First-principles data

formula, system, method, result
gaseous WCl5(OEt)⁻, "doublet, anion of: pentachloro(ethoxo)tungsten", ωB97X-D3(BJ), highest Hirshfeld spin population on one Cl atom 0.06; Hirshfeld spin population on the ethoxo ligand -0.02
gaseous SiCl3(OAc)⁺, "doublet, cation of: (acetato)trichlorosilane", ωB97X-D3(BJ), highest Hirshfeld spin population on one Cl atom 0.25; Hirshfeld spin population on the acetato ligand 0.74
gaseous HfCl4(C2H4)⁻, "doublet, anion of: tetrachloro(ethylene)hafnium", ωB97X-D3(BJ), highest Hirshfeld spin population on one Cl atom 0.03; Hirshfeld spin population on the ethylene ligand 0.64
gaseous SbCl2(NCO)⁻, "doublet, anion of: dichloro(isocyanato)antimony", ωB97X-D3(BJ), highest Hirshfeld spin population on one Cl atom 0.06; Hirshfeld spin population on the isocyanato ligand 0.08
gaseous SnCl4(SMe2)⁻, "doublet, anion of: tetrachloro(dimethyl sulfide)tin", ωB97X-D3(BJ), highest Hirshfeld spin population on one Cl atom 0.19; Hirshfeld spin population on the dimethyl sulfide ligand 0.07
gaseous GeCl3(dmp)⁻, "doublet, anion of: trichloro(3-dimethylaminopropyl)germane", ωB97X-D3(BJ), highest Hirshfeld spin population on one Cl atom 0.17; Hirshfeld spin population on the 3-dimethylaminopropyl ligand 0.11
gaseous PdCl2(PMe3)⁺, "doublet, cation of: dichloro(trimethylphosphine)palladium", ωB97X-D3(BJ), highest Hirshfeld spin population on one Cl atom 0.27; Hirshfeld spin population on the trimethylphosphine ligand -0.03
gaseous SnCl3(NEt2)⁻, "doublet, anion of: trichloro(diethylamido)tin", ωB97X-D3(BJ), highest Hirshfeld spin population on one Cl atom 0.19; Hirshfeld spin population on the diethylamido ligand 0.11
gaseous ZrCl3(NCO)⁺, "doublet, cation of: trichloro(isocyanato)zirconium", ωB97X-D3(BJ), highest Hirshfeld spin population on one Cl atom 0.04; Hirshfeld spin population on the isocyanato ligand 0.94
gaseous TiCl3(OMe)⁻, "doublet, anion of: trichloro(methoxo)titanium", ωB97X-D3(BJ), highest Hirshfeld spin population on one Cl atom 0.04; Hirshfeld spin population on the methoxo ligand 0.01
gaseous ScCl3(CO)⁺, "doublet, cation of: carbonyltrichloroscandium", ωB97X-D3(BJ), highest Hirshfeld spin population on one Cl atom 0.50; Hirshfeld spin population on the carbonyl ligand 0.00
gaseous WCl5(NEtMe)⁻, "doublet, anion of: pentachloro(ethylmethylamido)tungsten", ωB97X-D3(BJ), highest Hirshfeld spin population on one Cl atom 0.06; Hirshfeld spin population on the ethylmethylamido ligand -0.01
gaseous SnCl3(OEt)⁻, "doublet, anion of: trichloro(ethoxo)tin", ωB97X-D3(BJ), highest Hirshfeld spin population on one Cl atom 0.21; Hirshfeld spin population on the ethoxo ligand 0.04